{"formula": "KVMoF6", "sg": "Cm", "case": "element: V", "xc": "r2SCAN+U+V (U and V by linear response)", "maximum atomic moment m_max within r²SCAN+U+V [Bohr magnetons]": 2.30}
{"formula": "CsReF4", "sg": "I4/mcm", "case": "element: Re", "xc": "r2SCAN+U+V (U and V by linear response)", "maximum atomic moment m_max within r²SCAN+U+V [Bohr magnetons]": 1.85}
{"formula": "manganese silicon nitride", "sg": "P4_12_12", "case": "element: Mn", "xc": "r2SCAN+U+V (U and V by linear response)", "maximum atomic moment m_max within r²SCAN+U+V [Bohr magnetons]": 4.11}
{"formula": "Li4Fe3CrO8", "sg": "C2/m", "xc": "r2SCAN+U+V (U and V by linear response)", "maximum atomic moment m_max within r²SCAN+U+V [Bohr magnetons]": 4.03}
{"formula": "Rb2TlFeF6", "sg": "Fm-3m", "case": "element: Fe", "xc": "r2SCAN+U+V (U and V by linear response)", "maximum atomic moment m_max within r²SCAN+U+V [Bohr magnetons]": 4.07}
{"formula": "dibarium ferrite", "sg": "I-42m", "case": "element: Fe", "xc": "r2SCAN+U+V (U and V by linear response)", "maximum atomic moment m_max within r²SCAN+U+V [Bohr magnetons]": 3.72}
{"formula": "MnFeBr4", "sg": "P21212", "case": "element: Fe", "xc": "r2SCAN+U+V (U and V by linear response)", "maximum atomic moment m_max within r²SCAN+U+V [Bohr magnetons]": 4.61}
{"formula": "Li2MnN2", "sg": "I-4", "case": "element: Mn", "xc": "r2SCAN+U+V (U and V by linear response)", "maximum atomic moment m_max within r²SCAN+U+V [Bohr magnetons]": 3.32}
{"formula": "FeAlBO4", "sg": "Pnma", "case": "element: Fe", "xc": "r2SCAN+U+V (U and V by linear response)", "maximum atomic moment m_max within r²SCAN+U+V [Bohr magnetons]": 3.49}
{"formula": "perovskite potassium vanadium trifluoride", "sg": "Pm-3m", "case": "element: V", "xc": "r2SCAN+U+V (U and V by linear response)", "maximum atomic moment m_max within r²SCAN+U+V [Bohr magnetons]": 2.29}
{"formula": "WMoF6", "sg": "P4/mmm", "case": "element: Mo", "xc": "r2SCAN+U+V (U and V by linear response)", "maximum atomic moment m_max within r²SCAN+U+V [Bohr magnetons]": 1.74}
{"formula": "MoClF2", "sg": "I41/amd", "case": "element: Mo", "xc": "r2SCAN+U+V (U and V by linear response)", "maximum atomic moment m_max within r²SCAN+U+V [Bohr magnetons]": 1.73}